First-principles data

| Compound | Space group | System | Functional | Result | expt. |
|---|---|---|---|---|---|
| orthorhombic Ti2WSi6 | No. 21 | - | r2SCAN meta-GGA | mass density 6.04 g cm⁻³; decomposition energy (negative if stable) 4 meV/atom; E_coh per atom 5.50 eV/atom; electronic density of states at the Fermi level N(EF) 0.25 per eV per atom | - |
| La2MgIrO6 | P21/c | - | r2SCAN meta-GGA | mass density 7.89 g cm⁻³; decomposition energy (negative if stable) -18 meV/atom; E_coh per atom 6.15 eV/atom | - |
| LiFe3O4 | P-1 | - | r2SCAN+U | mass density 5.06 g cm⁻³; decomposition energy (negative if stable) 29 meV/atom | - |
| hexagonal Co4Pt | No. 194 | - | r2SCAN meta-GGA | mass density 11.93 g cm⁻³; decomposition energy (negative if stable) 109 meV/atom; E_coh per atom 4.90 eV/atom; electronic density of states at the Fermi level N(EF) 0.61 per eV per atom | - |
| Ho3HfN4 | Pm-3m | - | r2SCAN meta-GGA | mass density 11.26 g cm⁻³; electronic density of states at the Fermi level N(EF) 0.13 per eV per atom | - |
| trigonal K3Nb3O6(BO3)2 | No. 157 | - | r2SCAN meta-GGA | mass density 3.82 g cm⁻³; decomposition energy (negative if stable) -10 meV/atom; E_coh per atom 6.16 eV/atom | - |
| orthorhombic Y3Ge5 | - | - | r2SCAN meta-GGA | mass density 6.08 g cm⁻³; decomposition energy (negative if stable) -15 meV/atom; E_coh per atom 4.74 eV/atom; electronic density of states at the Fermi level N(EF) 0.35 per eV per atom | - |
| B19 MoIr | No. 51 | - | r2SCAN meta-GGA | mass density 16.18 g cm⁻³; decomposition energy (negative if stable) -72 meV/atom; electronic density of states at the Fermi level N(EF) 0.65 per eV per atom | - |
| tetragonal KMn2Zn2As3 | No. 115 | - | r2SCAN meta-GGA | mass density 4.78 g cm⁻³; E_coh per atom 2.83 eV/atom | - |
| SiPH6Br | R3 | - | r2SCAN+D4 | mass density 1.59 g cm⁻³; decomposition energy (negative if stable) 24 meV/atom | - |
| monoclinic NaCa2ReH6 | No. 14 | - | r2SCAN meta-GGA | mass density 4.53 g cm⁻³; decomposition energy (negative if stable) 15 meV/atom; E_coh per atom 3.16 eV/atom | - |
| monoclinic Mn6P2N | No. 12 | - | DFT (PBEsol) | mass density 7.23 g cm⁻³; electronic density of states at the Fermi level N(EF) 0.76 per eV per atom | - |
| rhombohedral Mg4ZnPbBi2 | No. 160 | - | r2SCAN meta-GGA | mass density 6.15 g cm⁻³; decomposition energy (negative if stable) 80 meV/atom; E_coh per atom 2.13 eV/atom; electronic density of states at the Fermi level N(EF) 0.04 per eV per atom | - |
| rhombohedral CrO(OH) | No. 160 | - | r2SCAN meta-GGA | mass density 4.08 g cm⁻³; decomposition energy (negative if stable) 8 meV/atom; E_coh per atom 4.80 eV/atom | CrO(OH) (bracewellite, Pnma): density 4.47 g/cm³ (single crystal) |
| CsCdCl3 | P4/mmm | - | r2SCAN+rVV10 | mass density 4.10 g cm⁻³; decomposition energy (negative if stable) 79 meV/atom; E_coh per atom 2.99 eV/atom | CsCdCl3 (P63/mmc): density 3.96 g/cm³ (single crystal, measured density) |
| trigonal PbB2O3F2 | No. 157 | - | r2SCAN+rVV10 | mass density 6.40 g cm⁻³; decomposition energy (negative if stable) -22 meV/atom; E_coh per atom 5.89 eV/atom | - |
| monoclinic Gd2O3 | - | - | r2SCAN meta-GGA | mass density 8.32 g cm⁻³; decomposition energy (negative if stable) 21 meV/atom; E_coh per atom 7.01 eV/atom | density 8220 kg/m³ (monoclinic) |
| CaScAs2 | R-3m | no spin | r2SCAN meta-GGA | mass density 4.17 g cm⁻³; E_coh per atom 4.27 eV/atom; electronic density of states at the Fermi level N(EF) 0.52 per eV per atom | - |
| ReOsIr | Pnma | - | DFT (PBE) | mass density 21.73 g cm⁻³; decomposition energy (negative if stable) -44 meV/atom; E_coh per atom 8.04 eV/atom; electronic density of states at the Fermi level N(EF) 0.59 per eV per atom | - |
| AgGa5Te8 | P-42m | - | r2SCAN+rVV10 | mass density 5.71 g cm⁻³; decomposition energy (negative if stable) 6 meV/atom; E_coh per atom 3.09 eV/atom | - |
| tetragonal LaCo4Si2B2 | No. 81 | - | DFT (PBE) | mass density 6.47 g cm⁻³; decomposition energy (negative if stable) 192 meV/atom; E_coh per atom 5.49 eV/atom; electronic density of states at the Fermi level N(EF) 0.49 per eV per atom | - |
| Hg2TiI6 | P-1 | - | vdW-DF3-opt2 | mass density 6.33 g cm⁻³; decomposition energy (negative if stable) 47 meV/atom | - |
| trigonal Sr4Ag2C6Se5 | No. 150 | - | r2SCAN meta-GGA | mass density 4.79 g cm⁻³; decomposition energy (negative if stable) 49 meV/atom; E_coh per atom 5.28 eV/atom | - |
| tetragonal Ca4EuO5 | No. 139 | - | r2SCAN meta-GGA | mass density 4.55 g cm⁻³; decomposition energy (negative if stable) 26 meV/atom; E_coh per atom 5.63 eV/atom; electronic density of states at the Fermi level N(EF) 0.08 per eV per atom | - |